DFT results

Q: What does DFT-r2SCAN give for monoclinic Ca<sub>2</sub>GaIn<sub>3</sub>Pt<sub>2</sub> (space group Cm)?
A: The C11 is 103 GPa, the C12 is 52.6 GPa, the C13 is 47.1 GPa, the C22 is 132 GPa, the C23 is 75.8 GPa and the C33 is 102 GPa.

Q: What does DFT-r2SCAN give for Sc8C3NSe3 (space group R-3m)?
A: The C11 is 236 GPa, the C12 is 65.2 GPa, the C13 is 59.3 GPa, the C33 is 207 GPa, the C44 is 83.4 GPa and the C14 is -13.2 GPa.

Task: estimate the r2SCAN+rVV10 result for Zr(HPO3)2 (space group P-3).
Answer: C11 115 GPa, C12 -12.5 GPa, C13 21.1 GPa, C33 22.3 GPa, C44 18.7 GPa and C14 13.1 GPa

Task: estimate the r2SCAN+rVV10 result for C9H17NO6 (space group P21).
Answer: C46 -2.9 GPa